DFT results

Cs$_{2}$KIrBr$_{6}$ (Fm-3m), As substitutional on Ir ($\mathrm{As_{Ir}}$), 1 out of 4
functional: HSE06 hybrid DFT
theoretical largest spacing between adjacent energy levels near the Fermi level: 3.026 eV
theoretical occupied-unoccupied gap: 3.026 eV

K$_{2}$CdSnS$_{4}$ (I-42m)
functional: DFT (PBEsol)
lowest zone-centre optic mode frequency (negative when imaginary): 66.81 cm-1